a-SiO2 with 4.1 F/nm², (dimethylamino)trimethylsilane adsorbed, 1.45 nm² of surface per supercell / transition-state theory on rev-vdW-DF2//r2SCAN+rVV10 (remark: not checked against measurements; one patch of a glass that a learned potential made; the slab has a lower form) / lg(k_des/s⁻¹), molecular desorption, T = 150 °C 12.3